Simulation summary

Compound, Space group, Case, Functional, Result
B2 Nb2 Re1, P4/mbm, -, r2SCAN, net spin moment 0.00 μB/atom
Cs3 Ni1 O6, P-1, -, r²SCAN+U, decomposition energy ΔEd (compound minus competing phases) 9 meV/atom
Sr2Mn2NiSb4, P4mm, -, r2SCAN, volume per atom 25.3 Å³/atom
Cu2 Hg1 S2, C2/m, -, r²SCAN+rVV10, net spin moment 0.00 μB/atom
perovskite CsCaH3, Pm-3m, "gap: G0W0, wavelength: 589, thickness: 500", "an independent-particle absorption spectrum (r²SCAN, shifted to G0W0's gap)", V-number 38.4
Mn1 O1 Te1 U1, P4/nmm, -, r²SCAN+rVV10, net spin moment 0.25 μB/atom
Hf2NiSiP, P63/mmc, -, r2SCAN, net spin moment 0.00 μB/atom
Br5 Cl1 Rb2 Sn1, I4mm, -, vdW-DF3-opt2, formation energy per atom -1.31 eV/atom